wurtzite-structure AlN containing 4.17 at.% magnesium and 2.08 at.% vanadium relative to total cations, cell and ions relaxed to zero stress, single Al₄₅Mg₂VN₄₈ SQS cell | GGA-PBEsol | c-axis longitudinal acoustic velocity with piezoelectric stiffening 10.49 km s⁻¹
wurtzite-structure GaN containing 4.17 at.% strontium and 4.17 at.% titanium relative to total cations, cell and ions relaxed to zero stress, single Ga₄₄Sr₂Ti₂N₄₈ SQS cell | r2SCAN+rVV10 (remark: not checked against measurements) | c-axis longitudinal acoustic velocity with piezoelectric stiffening 7.74 km s⁻¹
wurtzite-structure AlN containing 4.17 at.% calcium and 4.17 at.% hafnium relative to total cations, cell and ions relaxed to zero stress, single Al₄₄Ca₂Hf₂N₄₈ SQS cell | GGA-PBEsol | c-axis longitudinal acoustic velocity with piezoelectric stiffening 9.56 km s⁻¹
wurtzite AlN with Zn on 16.7% of the cation sites and Ti on 16.7% of the cation sites, (0001) film at 0% biaxial strain, one quasi-random Al32Zn8Ti8N48 cell | GGA-PBEsol (remark: not checked against measurements) | c-axis longitudinal acoustic velocity with piezoelectric stiffening 8.80 km s⁻¹
wurtzite-structure AlN containing 8.33 at.% strontium and 8.33 at.% germanium relative to total cations, cell and ions relaxed to zero stress, single Al₄₀Sr₄Ge₄N₄₈ SQS cell | HSE | c-axis longitudinal acoustic velocity with piezoelectric stiffening 9.65 km s⁻¹
La-substituted wurtzite Al₀.₆₇Sc₀.₃₃N (16.7% cation-site substitution), (0001) thin film under +3% biaxial strain, one quasirandom Al₂₄Sc₁₆La₈N₄₈ supercell | r2SCAN+rVV10 (remark: not checked against measurements) | c-axis longitudinal acoustic velocity with piezoelectric stiffening 7.18 km s⁻¹
w-AlN:(Ti,C) with Ti substituting 4.17% of cations and C substituting 4.17% of anions, cell and ions relaxed to zero stress, single Al₄₆Ti₂C₂N₄₆ SQS cell | GGA-PBEsol | c-axis longitudinal acoustic velocity with piezoelectric stiffening 10.49 km s⁻¹
wurtzite AlN with Mg on 18.8% of the cation sites and compensating vacancies on 6.25% of the N sites, stress-free, one quasi-random Al39Mg9N45 cell | r2SCAN+rVV10 | c-axis longitudinal acoustic velocity with piezoelectric stiffening 9.72 km s⁻¹
Y-substituted wurtzite AlN (16.7% cation-site substitution), (0001) thin film under 0% biaxial strain, one quasirandom Al₄₀Y₈N₄₈ supercell | r2SCAN+rVV10 (remark: not checked against measurements) | c-axis longitudinal acoustic velocity with piezoelectric stiffening 9.30 km s⁻¹
wurtzite GaN with Nd on 16.7% of the cation sites, stress-free, one quasi-random Ga40Nd8N48 cell | HSE (remark: not checked against measurements) | c-axis longitudinal acoustic velocity with piezoelectric stiffening 6.86 km s⁻¹
Ga-substituted wurtzite Al₀.₇₅Sc₀.₂₅N (16.7% cation-site substitution), (0001) thin film under 0% biaxial strain, one quasirandom Al₂₈Sc₁₂Ga₈N₄₈ supercell | r2SCAN+rVV10 (remark: not checked against measurements) | c-axis longitudinal acoustic velocity with piezoelectric stiffening 8.83 km s⁻¹
Lu-substituted wurtzite Ga₀.₇₅Sc₀.₂₅N (16.7% cation-site substitution), cell and ions relaxed to zero stress, single Ga₂₈Sc₁₂Lu₈N₄₈ SQS cell | r2SCAN+rVV10 (remark: not checked against measurements) | c-axis longitudinal acoustic velocity with piezoelectric stiffening 6.06 km s⁻¹
wurtzite Zn₀.₆₇Mg₀.₃₃O doped with Hf (4.17% of cation sites), charge-compensated by cation vacancies (4.17% of cation sites), cell and ions relaxed to zero stress, single Zn₂₈Mg₁₆Hf₂O₄₈ SQS cell | r2SCAN+rVV10 (remark: not checked against measurements) | c-axis longitudinal acoustic velocity with piezoelectric stiffening 5.51 km s⁻¹
wurtzite AlN with Mg on 8.33% of the cation sites and Ti on 8.33% of the cation sites, (0001) film at -1% biaxial strain, one quasi-random Al40Mg4Ti4N48 cell | r2SCAN+rVV10 (remark: not checked against measurements) | c-axis longitudinal acoustic velocity with piezoelectric stiffening 10.48 km s⁻¹
Gd-substituted wurtzite Al₀.₇₅Sc₀.₂₅N (16.7% cation-site substitution), cell and ions relaxed to zero stress, single Al₂₈Sc₁₂Gd₈N₄₈ SQS cell | r²SCAN | c-axis longitudinal acoustic velocity with piezoelectric stiffening 7.39 km s⁻¹
Lu-substituted wurtzite GaN (33.3% cation-site substitution), (0001) thin film under +1% biaxial strain, one quasirandom Ga₃₂Lu₁₆N₄₈ supercell | r²SCAN (remark: not checked against measurements) | c-axis longitudinal acoustic velocity with piezoelectric stiffening 5.65 km s⁻¹
wurtzite ZnO doped with Al (8.33% of cation sites), charge-compensated by cation vacancies (4.17% of cation sites), cell and ions relaxed to zero stress, single Zn₄₂Al₄O₄₈ SQS cell | r²SCAN (remark: not checked against measurements) | c-axis longitudinal acoustic velocity with piezoelectric stiffening 6.36 km s⁻¹
wurtzite Al0.75Sc0.25N with Y on 16.7% of the cation sites, (0001) film at +2% biaxial strain, one quasi-random Al28Sc12Y8N48 cell | r2SCAN+rVV10 (remark: not checked against measurements) | c-axis longitudinal acoustic velocity with piezoelectric stiffening 7.94 km s⁻¹
wurtzite-structure GaN containing 16.7 at.% calcium and 16.7 at.% titanium relative to total cations, cell and ions relaxed to zero stress, single Ga₃₂Ca₈Ti₈N₄₈ SQS cell | GGA-PBEsol (remark: not checked against measurements) | c-axis longitudinal acoustic velocity with piezoelectric stiffening 6.87 km s⁻¹
Ca-substituted wurtzite ZnO (16.7% cation-site substitution), cell and ions relaxed to zero stress, single Zn₄₀Ca₈O₄₈ SQS cell | LDA (remark: not checked against measurements) | c-axis longitudinal acoustic velocity with piezoelectric stiffening 6.11 km s⁻¹
wurtzite GaN with Mg on 16.7% of the cation sites and Si on 16.7% of the cation sites, (0001) film at 0% biaxial strain, one quasi-random Ga32Mg8Si8N48 cell | r²SCAN (remark: not checked against measurements) | c-axis longitudinal acoustic velocity with piezoelectric stiffening 8.42 km s⁻¹
Al₀.₆₇Sc₀.₃₃N (wurtzite), O content 6.25% of anion sites, compensating cation vacancies 2.08% of cation sites, cell and ions relaxed to zero stress, single Al₃₁Sc₁₆N₄₅O₃ SQS cell | HSE | c-axis longitudinal acoustic velocity with piezoelectric stiffening 8.73 km s⁻¹
In-substituted wurtzite GaN (33.3% cation-site substitution), (0001) thin film under +1% biaxial strain, one quasirandom Ga₃₂In₁₆N₄₈ supercell | LDA (remark: not checked against measurements) | c-axis longitudinal acoustic velocity with piezoelectric stiffening 7.05 km s⁻¹
wurtzite-structure AlN containing 16.7 at.% zinc and 16.7 at.% hafnium relative to total cations, (0001) thin film under +3% biaxial strain, one quasirandom Al₃₂Zn₈Hf₈N₄₈ supercell | GGA-PBEsol (remark: not checked against measurements) | c-axis longitudinal acoustic velocity with piezoelectric stiffening 6.95 km s⁻¹